First-principles data

1. BaPbSr₂Ti₄O₁₂ [P4/mmm, #123]: MACE-MPA-0+D3(BJ) (machine-learned potential) (remark: doubtful: the cell and its end members may not have kept one structure) mixing energy relative to BaSrTi₂O₆ and PbSrTi₂O₆ in the P4/mmm structure -3.200 meV atom⁻¹